AuAgBr2Cl2 [P-1], -3% biaxial strain in the (001) plane; r2SCAN+D3(BJ); largest Au–ligand distance in the first coordination shell: 2.458 Å; strain along the (001) plane normal: 3.380 %
SnAu2Cu3 [C2/m], -1% biaxial strain in the (010) plane; r2SCAN; largest Au–ligand distance in the first coordination shell: 3.131 Å